Calculated properties

hexagonal Au5In [#189]
functional: r²SCAN+D4
N(E) within ~0.2 eV of E_F: 0.286 states/eV per atom